Computed values

r²SCAN run on Hf3SiO8 [Immm] finished: mean nearest-neighbour (NN) distance of silicon for a coordination number of 6 = 1.842 angstrom
r²SCAN run on Si3Te4 [C2/m] finished: mean nearest-neighbour (NN) distance of silicon for a coordination number of 6 = 2.841 angstrom